Calculated properties

When TaPtTe4 (P2/m) is calculated with DFT-LDA, the electronic density of states near the Fermi level (within about 0.2 eV) is 0.618 states/eV per atom.

We ran DFT (PBEsol) on In2AsSb (P-4m2) (remark: doubtful) and found that its polycrystalline shear modulus in the Voigt-Reuss-Hill approximation is 20.82 GPa, its Young's modulus (Voigt–Reuss–Hill average) is 54.59 GPa, its C11 is 77.89 GPa, its C12 is 29.09 GPa, its C13 is 37.93 GPa and its C33 is 68.12 GPa.